Relaxed structures from a DFT study of the step N-Hf(NH2)(NMe2)2* + NH3 → N-Hf(NH2)2(NMe2)* + HNMe2 (earlier: Hf(NMe2)4 binds at N-H and loses NMe2 as HNMe2, then NH3 replaces the grafted group's NMe2 with NH2, releasing HNMe2) on β-Si3N4(0001) with 6.0 NH2 and 6.0 NH per nm²

They can include metastable forms, forms that only their symmetry keeps from distorting, and reference structures, such as a clean host or a free molecule. Many lattices were held, and may come from another functional. Learned potentials proposed many of the starting structures, and made any amorphous part.

A slab (4 C, 58 H, 1 Hf, 72 N and 45 Si atoms), relaxed in r2SCAN+rVV10 with the first 60 atoms held:
180
Lattice="13.1581 0 0 -6.5791 11.3953 0 0 0 23" pbc="T T F"
H 10.907 0.976 4.75
H 6.859 1.361 4.75
H 1.971 1.461 4.75
H 4.328 4.775 4.75
H 0.28 5.159 4.75
H 8.55 5.26 4.75
H -2.251 8.573 4.75
H 6.859 8.958 4.75
H 1.971 9.058 4.75
H 4.546 1.866 5.11
H -0.657 2.727 5.11
H 9.269 3.005 5.109
H -2.033 5.664 5.11
H 5.922 6.525 5.11
H 2.689 6.803 5.109
H 4.546 9.463 5.11
H -0.657 10.323 5.11
H -3.89 10.602 5.109
N 8.772 0 5.947
Si 10.487 0.212 5.947
Si 7.731 1.379 5.947
Si 1.52 2.207 5.947
N -0.203 2.392 5.947
N 4.609 2.426 5.947
N 8.752 2.779 5.947
N 2.193 3.798 5.947
Si 3.908 4.011 5.947
Si 1.152 5.177 5.947
Si 8.099 6.006 5.947
N -1.97 6.225 5.947
N 6.376 6.191 5.947
N 2.173 6.577 5.947
N -4.386 7.597 5.947
Si -2.672 7.809 5.947
Si 7.731 8.975 5.947
Si 1.52 9.804 5.947
N -0.203 9.989 5.947
N 4.609 10.023 5.947
N -4.406 10.375 5.947
N 4.386 0 7.399
N 10.985 1.02 7.399
N 1.97 1.372 7.399
N 6.783 1.406 7.399
Si 5.059 1.591 7.399
Si -1.152 2.42 7.399
Si 9.251 3.586 7.399
N -2.193 3.799 7.399
N 4.406 4.818 7.399
N 0.203 5.205 7.399
N 8.549 5.171 7.399
Si -1.52 5.389 7.399
Si 5.427 6.218 7.399
Si 2.672 7.384 7.399
N 4.386 7.597 7.399
N -2.173 8.617 7.399
N 1.97 8.969 7.399
N 6.782 9.003 7.399
Si 5.059 9.188 7.399
Si -1.152 10.017 7.399
Si -3.908 11.183 7.399
Si 10.491 0.197 8.848
Si 7.741 1.389 8.85
Si 1.508 2.213 8.84
N -0.217 2.389 8.839
N 4.614 2.414 8.848
N 8.757 2.795 8.845
N -1.957 6.212 8.848
N 6.36 6.192 8.843
N 2.18 6.593 8.847
N -0.217 9.987 8.843
N 4.619 10.01 8.845
N -4.397 10.389 8.846
N 2.193 3.8 8.882
Si 3.913 4.004 8.852
Si 1.158 5.193 8.857
Si 8.085 6.009 8.85
N -4.386 7.599 8.877
Si -2.664 7.795 8.852
Si 7.737 8.988 8.853
Si 1.507 9.803 8.851
N 2.192 11.394 8.874
N 10.979 1.006 10.298
N 1.97 1.379 10.289
N 6.797 1.408 10.303
Si 5.078 1.581 10.299
Si -1.175 2.407 10.289
Si 9.245 3.61 10.304
N 4.402 4.811 10.301
N 0.222 5.21 10.311
N 8.536 5.184 10.304
Si -1.495 5.388 10.314
Si 5.416 6.213 10.305
Si 2.664 7.399 10.314
N -2.169 8.6 10.306
N 1.952 8.975 10.306
N 6.798 9.026 10.309
Si 5.076 9.189 10.31
Si -1.159 10 10.303
Si -3.905 11.194 10.305
N -2.194 3.801 10.397
N 4.384 7.602 10.402
N -2.188 11.39 10.396
Si 1.528 2.226 11.716
N -0.163 2.398 11.66
N 4.572 2.461 11.672
N 8.743 2.739 11.686
N 6.433 6.238 11.677
N -1.995 6.257 11.697
N 2.161 6.529 11.698
N -0.154 10.012 11.686
N 4.569 10.062 11.689
N -4.412 10.352 11.703
Si 10.479 0.238 11.771
Si 7.73 1.368 11.761
Si 3.923 4.04 11.78
Si 1.128 5.17 11.803
Si 8.127 6.023 11.766
Si -2.669 7.826 11.774
Si 7.728 8.975 11.775
Si 1.542 9.807 11.77
N 8.769 0.003 11.924
N 2.21 3.794 11.946
N -4.377 7.614 11.928
H -0.518 3.065 12.348
H 9.506 2.681 12.364
H -2.388 5.63 12.4
H 2.912 6.482 12.39
H 6.094 6.921 12.357
H 4.151 9.431 12.375
H -3.66 10.298 12.391
H -0.535 10.634 12.395
H 4.675 1.917 12.519
N 10.867 1.149 13.176
N 6.743 1.354 13.201
N 4.375 4.928 13.171
H 5.346 5.205 13.234
N 8.691 5.194 13.173
N -2.233 8.735 13.184
N 6.727 8.898 13.179
N 2.111 8.986 13.173
N 1.782 1.522 13.307
H 8.397 4.236 13.305
N 0.294 4.954 13.265
H 1.826 8.028 13.32
H -1.242 8.86 13.345
H 6.047 9.632 13.321
H 1.257 0.658 13.424
H 11.802 1.434 13.439
H 2.746 1.309 13.538
H 6.382 2.257 13.487
H -0.441 5.608 13.507
H 7.225 0.933 13.987
H 10.324 0.907 13.992
H 4.04 4.487 14.033
H 8.628 5.724 14.032
H -2.687 8.399 14.025
H 7.207 8.662 14.038
H 2.107 9.515 14.035
Hf 1.178 3.599 14.641
H 1.124 6.747 14.979
H 3.729 2.356 15.135
N 3.117 3.142 15.322
N -0.295 2.396 15.427
H -1.683 3.976 15.387
H 10.752 2.379 15.621
H 12.268 0.372 15.664
H 0.861 0.672 15.751
C -1.533 3.006 15.869
C -0.119 1.086 16.008
C 1.213 6.436 16.022
H 3.505 3.639 16.117
N 1.051 5.005 16.134
H 2.193 6.78 16.398
H 0.445 6.973 16.607
H -1.546 3.164 16.961
H -0.183 1.114 17.11
C 1.107 4.59 17.518
H 0.935 3.513 17.608
H 2.089 4.808 17.979
H 0.35 5.11 18.128

A slab (4 C, 58 H, 1 Hf, 72 N and 45 Si atoms), relaxed in rev-vdW-DF2 with the first 60 atoms held:
180
Lattice="13.1581 0 0 -6.5791 11.3953 0 0 0 23" pbc="T T F"
H 10.907 0.976 4.75
H 6.859 1.361 4.75
H 1.971 1.461 4.75
H 4.328 4.775 4.75
H 0.28 5.159 4.75
H 8.55 5.26 4.75
H -2.251 8.573 4.75
H 6.859 8.958 4.75
H 1.971 9.058 4.75
H 4.546 1.866 5.11
H -0.657 2.727 5.11
H 9.269 3.005 5.109
H -2.033 5.664 5.11
H 5.922 6.525 5.11
H 2.689 6.803 5.109
H 4.546 9.463 5.11
H -0.657 10.323 5.11
H -3.89 10.602 5.109
N 8.772 0 5.947
Si 10.487 0.212 5.947
Si 7.731 1.379 5.947
Si 1.52 2.207 5.947
N -0.203 2.392 5.947
N 4.609 2.426 5.947
N 8.752 2.779 5.947
N 2.193 3.798 5.947
Si 3.908 4.011 5.947
Si 1.152 5.177 5.947
Si 8.099 6.006 5.947
N -1.97 6.225 5.947
N 6.376 6.191 5.947
N 2.173 6.577 5.947
N -4.386 7.597 5.947
Si -2.672 7.809 5.947
Si 7.731 8.975 5.947
Si 1.52 9.804 5.947
N -0.203 9.989 5.947
N 4.609 10.023 5.947
N -4.406 10.375 5.947
N 4.386 0 7.399
N 10.985 1.02 7.399
N 1.97 1.372 7.399
N 6.783 1.406 7.399
Si 5.059 1.591 7.399
Si -1.152 2.42 7.399
Si 9.251 3.586 7.399
N -2.193 3.799 7.399
N 4.406 4.818 7.399
N 0.203 5.205 7.399
N 8.549 5.171 7.399
Si -1.52 5.389 7.399
Si 5.427 6.218 7.399
Si 2.672 7.384 7.399
N 4.386 7.597 7.399
N -2.173 8.617 7.399
N 1.97 8.969 7.399
N 6.782 9.003 7.399
Si 5.059 9.188 7.399
Si -1.152 10.017 7.399
Si -3.908 11.183 7.399
Si 10.493 0.204 8.864
Si 7.734 1.387 8.866
Si 1.512 2.208 8.856
N -0.217 2.391 8.851
N 4.612 2.414 8.859
N 8.758 2.794 8.858
N 2.192 3.801 8.901
Si 3.915 4.011 8.868
Si 1.151 5.192 8.874
Si 8.089 6.004 8.866
N -1.959 6.211 8.861
N 6.36 6.194 8.855
N 2.181 6.593 8.86
N -4.386 7.599 8.897
Si -2.661 7.802 8.869
Si 7.731 8.987 8.869
Si 1.512 9.797 8.868
N -0.217 9.989 8.856
N 4.617 10.009 8.857
N -4.396 10.388 8.859
N 2.193 11.393 8.893
N 10.984 1.006 10.326
N 1.966 1.376 10.318
N 6.795 1.413 10.332
Si 5.07 1.588 10.323
Si -1.165 2.41 10.314
Si 9.243 3.602 10.33
N 4.407 4.809 10.331
N 0.221 5.216 10.342
N 8.533 5.181 10.334
Si -1.501 5.395 10.341
Si 5.425 6.216 10.331
Si 2.661 7.389 10.342
N -2.163 8.599 10.336
N 1.948 8.971 10.337
N 6.797 9.033 10.339
Si 5.07 9.195 10.337
Si -1.15 10.002 10.329
Si -3.908 11.186 10.332
N -2.193 3.802 10.422
N 4.384 7.602 10.428
N -2.188 11.39 10.42
N -0.166 2.404 11.706
N 4.569 2.456 11.716
N 8.748 2.743 11.735
N 6.43 6.243 11.724
N -1.995 6.252 11.747
N 2.166 6.532 11.749
N -0.159 10.017 11.734
N 4.567 10.057 11.737
Si 10.484 0.245 11.812
Si 7.721 1.372 11.804
Si 1.534 2.22 11.763
Si 3.928 4.047 11.825
Si 8.13 6.017 11.81
Si -2.663 7.833 11.82
Si 7.72 8.978 11.82
Si 1.544 9.801 11.815
N -4.408 10.358 11.753
Si 1.119 5.169 11.851
N 8.768 0.005 11.974
N 2.212 3.797 11.995
N -4.376 7.616 11.978
H 9.535 2.658 12.401
H -0.51 3.105 12.381
H -2.422 5.616 12.438
H 2.94 6.462 12.43
H 6.096 6.95 12.398
H 4.117 9.419 12.413
H -3.636 10.287 12.434
H -0.539 10.668 12.433
H 4.678 1.894 12.562
N 10.865 1.177 13.221
N 4.373 4.948 13.224
N 8.714 5.186 13.224
N -2.235 8.758 13.238
N 6.708 8.885 13.231
N 2.134 8.979 13.226
N 6.725 1.351 13.256
H 8.433 4.213 13.349
N 0.275 4.941 13.322
H 5.351 5.231 13.295
N 1.782 1.516 13.369
H 1.857 8.009 13.37
H -1.237 8.896 13.4
H 6.009 9.616 13.367
H 1.264 0.635 13.479
H 11.812 1.462 13.477
H -0.485 5.588 13.547
H 2.759 1.306 13.602
H 6.373 2.265 13.554
H 7.219 0.921 14.042
H 10.33 0.911 14.048
H 4.022 4.51 14.094
H 8.635 5.718 14.092
H -2.69 8.409 14.085
H 7.197 8.66 14.097
H 2.115 9.516 14.093
Hf 1.155 3.596 14.725
H 1.172 6.73 15.031
H 3.735 2.379 15.189
N 3.115 3.168 15.389
N -0.306 2.387 15.543
H -1.707 3.97 15.516
H 10.726 2.352 15.709
H 12.267 0.346 15.764
H 0.871 0.658 15.839
C -1.558 2.982 15.981
C -0.116 1.067 16.111
C 1.258 6.432 16.086
H 3.493 3.646 16.212
N 1.034 5.006 16.226
H 2.265 6.742 16.45
H 0.514 7.016 16.673
H -1.586 3.117 17.085
H -0.172 1.084 17.222
C 1.075 4.613 17.621
H 0.857 3.538 17.733
H 2.074 4.799 18.079
H 0.337 5.181 18.228

A slab (4 C, 58 H, 1 Hf, 72 N and 45 Si atoms), relaxed in PBEsol with the first 60 atoms held:
180
Lattice="13.1581 0 0 -6.5791 11.3953 0 0 0 23" pbc="T T F"
H 10.907 0.976 4.75
H 6.859 1.361 4.75
H 1.971 1.461 4.75
H 4.328 4.775 4.75
H 0.28 5.159 4.75
H 8.55 5.26 4.75
H -2.251 8.573 4.75
H 6.859 8.958 4.75
H 1.971 9.058 4.75
H 4.546 1.866 5.11
H -0.657 2.727 5.11
H 9.269 3.005 5.109
H -2.033 5.664 5.11
H 5.922 6.525 5.11
H 2.689 6.803 5.109
H 4.546 9.463 5.11
H -0.657 10.323 5.11
H -3.89 10.602 5.109
N 8.772 0 5.947
Si 10.487 0.212 5.947
Si 7.731 1.379 5.947
Si 1.52 2.207 5.947
N -0.203 2.392 5.947
N 4.609 2.426 5.947
N 8.752 2.779 5.947
N 2.193 3.798 5.947
Si 3.908 4.011 5.947
Si 1.152 5.177 5.947
Si 8.099 6.006 5.947
N -1.97 6.225 5.947
N 6.376 6.191 5.947
N 2.173 6.577 5.947
N -4.386 7.597 5.947
Si -2.672 7.809 5.947
Si 7.731 8.975 5.947
Si 1.52 9.804 5.947
N -0.203 9.989 5.947
N 4.609 10.023 5.947
N -4.406 10.375 5.947
N 4.386 0 7.399
N 10.985 1.02 7.399
N 1.97 1.372 7.399
N 6.783 1.406 7.399
Si 5.059 1.591 7.399
Si -1.152 2.42 7.399
Si 9.251 3.586 7.399
N -2.193 3.799 7.399
N 4.406 4.818 7.399
N 0.203 5.205 7.399
N 8.549 5.171 7.399
Si -1.52 5.389 7.399
Si 5.427 6.218 7.399
Si 2.672 7.384 7.399
N 4.386 7.597 7.399
N -2.173 8.617 7.399
N 1.97 8.969 7.399
N 6.782 9.003 7.399
Si 5.059 9.188 7.399
Si -1.152 10.017 7.399
Si -3.908 11.183 7.399
N -0.214 2.391 8.845
N -0.214 9.991 8.849
Si 10.493 0.203 8.858
Si 7.736 1.385 8.858
Si 1.514 2.208 8.852
N 4.608 2.416 8.852
N 8.76 2.79 8.852
N 2.191 3.801 8.899
Si 3.912 4.013 8.861
Si 1.15 5.191 8.868
Si 8.09 6.006 8.86
N -1.962 6.212 8.855
N 6.362 6.196 8.85
N 2.182 6.59 8.854
N -4.386 7.6 8.896
Si -2.662 7.802 8.863
Si 7.731 8.987 8.863
Si 1.512 9.797 8.862
N 4.613 10.01 8.852
N -4.395 10.386 8.853
N 2.193 11.392 8.892
N 10.989 1.008 10.314
N 1.968 1.369 10.307
N 6.791 1.415 10.317
Si 5.066 1.587 10.31
Si -1.162 2.414 10.305
Si 9.248 3.598 10.319
N 4.41 4.814 10.316
N 0.216 5.223 10.33
N 8.531 5.173 10.32
Si -1.507 5.397 10.335
Si 5.428 6.219 10.324
Si 2.664 7.383 10.333
N -2.154 8.6 10.322
N 1.943 8.962 10.325
N 6.791 9.038 10.326
Si 5.064 9.195 10.328
Si -1.149 10.007 10.318
Si -3.905 11.181 10.326
N -2.192 3.802 10.414
N 4.384 7.602 10.419
N -2.187 11.39 10.41
Si 1.54 2.221 11.744
N -0.159 2.415 11.693
N 4.565 2.457 11.699
N 8.763 2.731 11.722
N -2.009 6.248 11.739
N 6.432 6.253 11.716
N 2.18 6.518 11.737
N -0.155 10.04 11.723
N 4.545 10.051 11.727
N -4.399 10.349 11.743
Si 10.479 0.246 11.791
Si 7.723 1.371 11.78
Si 3.926 4.048 11.803
Si 1.121 5.164 11.829
Si 8.132 6.019 11.788
Si -2.668 7.834 11.798
Si 7.722 8.975 11.797
Si 1.547 9.805 11.792
N 8.767 0.007 11.966
N 2.212 3.796 11.976
N -4.377 7.615 11.963
H -0.468 3.164 12.341
H 9.578 2.583 12.354
H -2.506 5.618 12.396
H 2.986 6.378 12.381
H 6.137 7.016 12.357
H 4.02 9.419 12.363
H -3.602 10.223 12.395
H -0.501 10.76 12.375
H 4.737 1.913 12.549
N 10.869 1.2 13.177
N 6.713 1.356 13.217
H 8.517 4.163 13.197
N 4.364 4.965 13.183
N 8.737 5.163 13.166
H 5.332 5.295 13.214
H 1.936 7.952 13.211
N -2.234 8.793 13.18
N 6.675 8.872 13.17
H -1.236 9.01 13.249
N 2.155 8.952 13.166
H 5.92 9.564 13.214
N 1.802 1.523 13.344
N 0.266 4.93 13.288
H 1.313 0.625 13.449
H 11.822 1.513 13.382
H 6.384 2.282 13.507
H -0.52 5.557 13.48
H 2.789 1.343 13.56
H 7.205 0.927 14.005
H 10.382 0.919 14.03
H 4.029 4.521 14.064
H 8.607 5.624 14.067
H -2.599 8.426 14.061
H 7.128 8.721 14.072
H 2.082 9.416 14.071
Hf 1.157 3.589 14.674
H 1.135 6.71 15.018
H 3.756 2.448 15.137
N 3.134 3.242 15.309
N -0.26 2.357 15.513
H -1.647 3.943 15.589
H 12.324 0.31 15.655
H 0.928 0.63 15.744
H 10.774 2.317 15.654
C -0.063 1.025 16.028
C -1.506 2.92 15.978
C 1.218 6.393 16.071
H 3.465 3.708 16.158
N 1.008 4.971 16.188
H 2.22 6.709 16.447
H 0.466 6.961 16.667
H -0.122 1.001 17.141
H -1.544 2.973 17.091
C 1.048 4.561 17.569
H 0.817 3.485 17.667
H 2.052 4.729 18.032
H 0.32 5.132 18.189

A slab (2 C, 54 H, 1 Hf, 72 N and 45 Si atoms), relaxed in r2SCAN+rVV10 with the first 60 atoms held:
174
Lattice="13.1581 0 0 -6.5791 11.3953 0 0 0 22" pbc="T T F"
H 10.907 0.976 4.75
H 6.859 1.361 4.75
H 1.971 1.461 4.75
H 4.328 4.775 4.75
H 0.28 5.159 4.75
H 8.55 5.26 4.75
H -2.251 8.573 4.75
H 6.859 8.958 4.75
H 1.971 9.058 4.75
H 4.546 1.866 5.11
H -0.657 2.727 5.11
H 9.269 3.005 5.109
H -2.033 5.664 5.11
H 5.922 6.525 5.11
H 2.689 6.803 5.109
H 4.546 9.463 5.11
H -0.657 10.323 5.11
H -3.89 10.602 5.109
N 8.772 0 5.947
Si 10.487 0.212 5.947
Si 7.731 1.379 5.947
Si 1.52 2.207 5.947
N -0.203 2.392 5.947
N 4.609 2.426 5.947
N 8.752 2.779 5.947
N 2.193 3.798 5.947
Si 3.908 4.011 5.947
Si 1.152 5.177 5.947
Si 8.099 6.006 5.947
N -1.97 6.225 5.947
N 6.376 6.191 5.947
N 2.173 6.577 5.947
N -4.386 7.597 5.947
Si -2.672 7.809 5.947
Si 7.731 8.975 5.947
Si 1.52 9.804 5.947
N -0.203 9.989 5.947
N 4.609 10.023 5.947
N -4.406 10.375 5.947
N 4.386 0 7.399
N 10.985 1.02 7.399
N 1.97 1.372 7.399
N 6.783 1.406 7.399
Si 5.059 1.591 7.399
Si -1.152 2.42 7.399
Si 9.251 3.586 7.399
N -2.193 3.799 7.399
N 4.406 4.818 7.399
N 0.203 5.205 7.399
N 8.549 5.171 7.399
Si -1.52 5.389 7.399
Si 5.427 6.218 7.399
Si 2.672 7.384 7.399
N 4.386 7.597 7.399
N -2.173 8.617 7.399
N 1.97 8.969 7.399
N 6.782 9.003 7.399
Si 5.059 9.188 7.399
Si -1.152 10.017 7.399
Si -3.908 11.183 7.399
Si 10.491 0.198 8.85
Si 1.507 2.214 8.838
N -0.217 2.389 8.84
N 4.615 2.414 8.848
N 8.757 2.795 8.845
N -1.958 6.211 8.848
N 6.359 6.189 8.844
N 2.181 6.593 8.846
N -0.217 9.987 8.843
N 4.619 10.011 8.844
N -4.397 10.388 8.844
N 8.771 -0.001 8.875
Si 7.74 1.389 8.851
N 2.193 3.801 8.887
Si 3.914 4.004 8.853
Si 1.158 5.194 8.857
Si 8.084 6.008 8.851
N -4.386 7.598 8.878
Si -2.665 7.795 8.852
Si 7.738 8.987 8.852
Si 1.508 9.804 8.851
N 10.979 1.006 10.3
N 1.973 1.379 10.284
N 6.796 1.409 10.305
Si 5.078 1.58 10.3
Si -1.174 2.406 10.291
Si 9.245 3.609 10.306
N 4.398 4.811 10.306
N 0.223 5.21 10.31
N 8.536 5.182 10.305
Si -1.495 5.387 10.314
Si 5.415 6.213 10.306
Si 2.666 7.401 10.312
N -2.169 8.6 10.304
N 1.953 8.976 10.306
N 6.799 9.026 10.308
Si 5.077 9.191 10.309
Si -1.158 9.998 10.303
Si -3.903 11.193 10.303
N -2.193 3.8 10.399
N 4.386 7.603 10.4
N -2.187 11.389 10.395
Si 1.53 2.218 11.712
N -0.159 2.395 11.661
N 4.562 2.457 11.671
N 8.743 2.737 11.687
N 6.433 6.242 11.676
N -1.997 6.258 11.695
N 2.166 6.528 11.691
N -0.154 10.01 11.685
N 4.57 10.063 11.689
N -4.41 10.35 11.699
Si 10.48 0.239 11.775
Si 7.73 1.365 11.763
Si 3.922 4.039 11.786
Si 1.12 5.181 11.806
Si 8.127 6.022 11.767
Si -2.671 7.826 11.773
Si 7.727 8.975 11.774
Si 1.542 9.803 11.773
N 8.77 0 11.927
N -4.378 7.614 11.929
N 2.203 3.795 11.98
H 9.506 2.679 12.364
H -0.517 3.047 12.36
H -2.378 5.631 12.402
H 2.902 6.498 12.399
H 6.096 6.928 12.354
H 4.158 9.43 12.376
H -3.659 10.296 12.387
H -0.533 10.635 12.393
H 4.668 1.92 12.522
N 10.866 1.149 13.179
N 6.74 1.348 13.2
N 4.393 4.921 13.173
H 5.362 5.208 13.211
N 8.688 5.193 13.173
N -2.235 8.736 13.181
N 6.728 8.901 13.178
N 2.103 8.982 13.179
N 1.811 1.502 13.291
H 8.397 4.234 13.304
N 0.287 4.979 13.264
H -1.245 8.867 13.341
H 6.051 9.637 13.324
H 1.27 0.652 13.422
H 1.81 8.03 13.35
H 2.779 1.273 13.49
H 11.793 1.453 13.454
H 6.366 2.244 13.49
H -0.431 5.648 13.511
H 7.218 0.925 13.987
H 10.308 0.927 13.991
H 4.098 4.463 14.036
H 8.627 5.72 14.033
H -2.689 8.404 14.023
H 7.205 8.657 14.035
H 2.138 9.526 14.029
Hf 1.288 3.611 14.561
H -1.584 4.11 15.192
H 3.635 2.126 15.286
N -0.269 2.473 15.296
N 3.163 3.022 15.329
H 10.789 2.57 15.558
H 12.191 0.514 15.721
H 0.799 0.706 15.695
C -1.46 3.17 15.737
H 0.971 6.017 15.855
C -0.137 1.2 15.97
H 3.652 3.587 16.013
N 1.366 5.094 15.976
H -1.428 3.406 16.814
H 1.708 5.01 16.924
H -0.136 1.313 17.067

A slab (2 C, 54 H, 1 Hf, 72 N and 45 Si atoms), relaxed in rev-vdW-DF2 with the first 60 atoms held:
174
Lattice="13.1581 0 0 -6.5791 11.3953 0 0 0 22" pbc="T T F"
H 10.907 0.976 4.75
H 6.859 1.361 4.75
H 1.971 1.461 4.75
H 4.328 4.775 4.75
H 0.28 5.159 4.75
H 8.55 5.26 4.75
H -2.251 8.573 4.75
H 6.859 8.958 4.75
H 1.971 9.058 4.75
H 4.546 1.866 5.11
H -0.657 2.727 5.11
H 9.269 3.005 5.109
H -2.033 5.664 5.11
H 5.922 6.525 5.11
H 2.689 6.803 5.109
H 4.546 9.463 5.11
H -0.657 10.323 5.11
H -3.89 10.602 5.109
N 8.772 0 5.947
Si 10.487 0.212 5.947
Si 7.731 1.379 5.947
Si 1.52 2.207 5.947
N -0.203 2.392 5.947
N 4.609 2.426 5.947
N 8.752 2.779 5.947
N 2.193 3.798 5.947
Si 3.908 4.011 5.947
Si 1.152 5.177 5.947
Si 8.099 6.006 5.947
N -1.97 6.225 5.947
N 6.376 6.191 5.947
N 2.173 6.577 5.947
N -4.386 7.597 5.947
Si -2.672 7.809 5.947
Si 7.731 8.975 5.947
Si 1.52 9.804 5.947
N -0.203 9.989 5.947
N 4.609 10.023 5.947
N -4.406 10.375 5.947
N 4.386 0 7.399
N 10.985 1.02 7.399
N 1.97 1.372 7.399
N 6.783 1.406 7.399
Si 5.059 1.591 7.399
Si -1.152 2.42 7.399
Si 9.251 3.586 7.399
N -2.193 3.799 7.399
N 4.406 4.818 7.399
N 0.203 5.205 7.399
N 8.549 5.171 7.399
Si -1.52 5.389 7.399
Si 5.427 6.218 7.399
Si 2.672 7.384 7.399
N 4.386 7.597 7.399
N -2.173 8.617 7.399
N 1.97 8.969 7.399
N 6.782 9.003 7.399
Si 5.059 9.188 7.399
Si -1.152 10.017 7.399
Si -3.908 11.183 7.399
N 8.771 -0.001 8.893
Si 10.493 0.204 8.865
Si 7.734 1.388 8.866
Si 1.511 2.208 8.854
N -0.217 2.39 8.852
N 4.613 2.415 8.859
N 8.758 2.794 8.858
N 2.193 3.801 8.907
Si 3.916 4.011 8.87
Si 1.151 5.193 8.873
Si 8.088 6.003 8.867
N -1.959 6.21 8.86
N 6.359 6.19 8.856
N 2.182 6.593 8.859
N -4.387 7.598 8.896
Si -2.662 7.801 8.868
Si 7.731 8.986 8.869
Si 1.512 9.798 8.868
N -0.216 9.988 8.855
N 4.617 10.01 8.857
N -4.396 10.387 8.857
N 10.984 1.004 10.328
N 1.97 1.376 10.313
N 6.795 1.413 10.333
Si 5.07 1.586 10.323
Si -1.164 2.408 10.317
Si 9.243 3.6 10.331
N 4.402 4.809 10.336
N 0.222 5.216 10.34
N 8.533 5.179 10.334
Si -1.501 5.394 10.34
Si 5.423 6.215 10.332
Si 2.664 7.391 10.339
N -2.164 8.599 10.334
N 1.949 8.972 10.337
N 6.798 9.033 10.338
Si 5.07 9.197 10.336
Si -1.149 10.001 10.328
Si -3.906 11.184 10.33
N -2.192 3.801 10.423
N 4.386 7.603 10.425
N -2.186 11.388 10.418
N -0.161 2.399 11.707
N 4.556 2.451 11.713
N 8.748 2.74 11.735
N 6.43 6.245 11.724
N -1.997 6.253 11.743
N 2.172 6.53 11.741
N -0.158 10.015 11.733
N 4.569 10.058 11.738
N -4.407 10.356 11.748
Si 10.486 0.246 11.819
Si 7.722 1.368 11.806
Si 1.536 2.212 11.758
Si 3.926 4.045 11.832
Si 8.13 6.016 11.811
Si -2.665 7.833 11.818
Si 7.72 8.978 11.819
Si 1.545 9.797 11.818
Si 1.111 5.183 11.852
N 8.769 0.002 11.977
N 2.202 3.797 12.036
N -4.377 7.615 11.978
H 9.535 2.657 12.401
H -0.509 3.087 12.394
H -2.413 5.616 12.439
H 2.932 6.477 12.437
H 6.098 6.957 12.395
H 4.127 9.416 12.415
H -3.635 10.286 12.43
H -0.537 10.667 12.431
H 4.671 1.897 12.564
N 10.864 1.177 13.227
N 4.394 4.939 13.228
N 8.711 5.184 13.224
N -2.236 8.758 13.235
N 6.71 8.888 13.231
N 2.124 8.973 13.231
N 6.721 1.345 13.253
H 8.431 4.212 13.349
N 0.265 4.968 13.315
H 5.37 5.234 13.267
N 1.817 1.495 13.352
H 1.839 8.008 13.398
H -1.238 8.9 13.396
H 6.017 9.622 13.374
H 1.279 0.63 13.481
H 2.796 1.266 13.549
H 11.8 1.483 13.503
H -0.478 5.63 13.55
H 6.357 2.253 13.554
H 7.21 0.914 14.041
H 10.307 0.935 14.047
H 4.092 4.473 14.097
H 8.634 5.715 14.093
H -2.692 8.412 14.083
H 7.198 8.652 14.095
H 2.14 9.523 14.091
Hf 1.277 3.611 14.629
H -1.617 4.093 15.286
H 3.642 2.138 15.357
N -0.273 2.464 15.391
N 3.162 3.04 15.406
H 10.776 2.534 15.682
H 12.199 0.493 15.831
H 0.819 0.694 15.768
C -1.471 3.153 15.842
H 0.97 6.052 15.892
N 1.339 5.112 16.037
C -0.12 1.189 16.064
H 3.653 3.61 16.098
H -1.426 3.402 16.926
H 1.673 5.036 16.999
H -0.097 1.302 17.171
